Computed values

Crystal	Symmetry	System	Functional	Remark	Result	measured
GaAu<sub>2</sub>Sc<sub>3</sub>	#123	-	r²SCAN	-	N(E) within ~0.2 eV of E<sub>F</sub> 0.557 states/eV per atom; G<sub>H</sub> 41.56 GPa; modulus of elasticity (Hill average) 110.0 GPa; elastic modulus C<sub>11</sub> 138.3 GPa; elastic modulus C<sub>12</sub> 84.75 GPa; elastic modulus C<sub>13</sub> 87.64 GPa	-
Al<sub>3</sub>FeSc<sub>4</sub>	#123	-	r²SCAN	-	mean atomic volume 18.2 Å^3/atom	-
Co<sub>2</sub>Cr	#8	-	MACE-MPA-0 (machine-learned potential)	without LO-TO splitting	top zone-centre optical mode 238 cm⁻¹	-
Al<sub>2</sub>NP	#8	-	PET-OMat-S (machine-learned potential)	-	mean atomic volume 15.0 Å^3/atom	-
MnNi3	I4/mmm	-	r²SCAN	doubtful	enthalpy of formation -0.18 eV/atom	-
Sn<sub>3</sub>Hf<sub>2</sub>S<sub>6</sub>Se<sub>4</sub>	#156	at 3 gigapascals	HSE06+D3	-	mean atomic volume 22.1 Å^3/atom	-
La6SbBi5	C2/m	+0.75% uniaxial strain along [100]	r²SCAN	-	N(E) within ~0.4 eV of E<sub>F</sub> 0.120 states/eV per atom; strain energy per atom 0.385 meV atom⁻¹; σ (uniaxial, tension positive) 0.463 GPa	-
AgWBa<sub>2</sub>O<sub>6</sub>	#12	-	BEEF-vdW	-	N(E) within ~0.2 eV of E<sub>F</sub> 0.240 states/eV per atom	-
Pt<sub>7</sub>Co<sub>2</sub>	#69	-	EAM (force field)	-	lowest Γ-point phonon frequency excluding acoustic modes (imaginary reported as negative) 80.96 cm⁻¹	-
α-Ga<sub>2</sub>O<sub>3</sub>	-	-	B3PW91	-	calculated band-gap energy 4.84 eV	band gap = 5.1 eV (α, corundum)
Si<sub>2</sub>GeSn	#10	+1% (010) biaxial strain	r²SCAN	-	mean atomic volume 24.5 Å^3/atom	-
CBrAs	#160	-1.5% (0001) biaxial strain	r2SCAN+D3(BJ)	doubtful	CBM effective mass 1.83 m_0	-
InAl	#38	-	r²SCAN	-	calculated band-gap energy 0.00 eV	-
LiZrPdAl	P4/nmm	-	HSE	-	calculated band-gap energy 0.00 eV	-
VMgO<sub>3</sub>	#63	-	vdW-DF2	-	magnetization M 0.20 μB/atom	-
rhombohedral S	#148	at 2 gigapascals	AK13	-	calculated band-gap energy 2.86 eV	S (orthorhombic, Fddd) at ambient pressure: band gap = 2.6 eV